Calculated properties

r²SCAN gives MgMoF$_6$ (#163) (+1.6% biaxial strain in the (0001) plane) a max. atomic spin moment m$_s$ of 1.290 μ_B, an energy difference ΔE with respect to the unstrained lattice of 1.126 meV atom⁻¹ and a mean in-plane normal stress in the tension-positive convention of 0.865 GPa.
PET-OMat-S (machine-learned potential) gives Pd$_3$Sb (#221) a modulus of rigidity (Hill average) of 34.00 GPa, an aggregate Young's modulus Y (VRH) of 94.48 GPa, an elastic tensor component C$_{11}$ of 176.4 GPa, an elastic tensor component C$_{12}$ of 125.5 GPa, an elastic tensor component C$_{44}$ of 41.27 GPa and a ν (Hill average) of 0.390.
optB86b-vdW predicts that TaAu$_2$ (#191) has a theoretical bandgap energy of 0.0 eV.
GGA-PBEsol gives LiHg$_2$TlTe$_4$ (#121) (remark: doubtful: the gap is so narrow that the bands may be crossed or inverted) a theoretical bandgap energy of 0.1 eV.
RPA@r²SCAN gives WPd4 (R-3m) an enthalpy of formation of 0.0 eV atom⁻¹.
LDA predicts that SrPS$_4$ (#2) has a hole effective mass m$_h$* harmonically averaged over directions of 0.767 mₑ.
SevenNet-0 (machine-learned potential) gives Co$_6$AgCu (#12) an enthalpy of formation of 0.2 eV atom⁻¹.
r²SCAN+D3(BJ) predicts that C$_{20}$H$_{16}$Br$_4$FeS$_8$Se$_8$ (#2) (+1% uniaxial strain along [010]) has an electronic density of states near the Fermi level (within about 0.4 eV) of 0.112 states/eV per atom, a DOS spin polarization near E$_F$ of -38.33 %, a max. atomic spin moment m$_s$ of 3.807 μ_B, an energy difference ΔE with respect to the unstrained lattice of 0.063 meV atom⁻¹ and a uniaxial stress (tension positive) of 0.105 GPa.
GGA-PBEsol gives SrSbVO5 (P-1) a theoretical bandgap energy of 2.0 eV.
GGA-PBEsol predicts that InGaS3 (P61) (-4.5% uniaxial strain along [0001], other dimensions held) has a hole effective mass m$_h$* harmonically averaged over directions of 0.927 mₑ, an energy difference ΔE with respect to the unstrained lattice of 10.07 meV atom⁻¹ and a uniaxial stress (tension positive) of -2.964 GPa.
GGA-PBEsol gives SrMg$_2$P$_2$ (#139) (remark: without LO-TO splitting) a highest Γ-point phonon frequency of 350 cm⁻¹.
r²SCAN predicts that CaGaP$_2$O$_8$ (#12) has a theoretical bandgap energy of 0.0 eV.
GGA-PBEsol predicts that Ti2InAl (P4/mmm) has a cell volume per atom of 17 Å^3/atom.
HSE gives Ta$_2$MoSi$_2$ (#127) an enthalpy of formation of -0.6 eV atom⁻¹.
r²SCAN predicts that Mg8Pt4Pd2ZnAu (P2/m) has an electronic density of states near the Fermi level (within about 0.4 eV) of 0.328 states/eV per atom.
GGA-PBEsol gives SnCl2F (I4/mmm) (at 2 GPa) (remark: doubtful) a hole effective mass m$_h$* harmonically averaged over directions of 0.438 mₑ.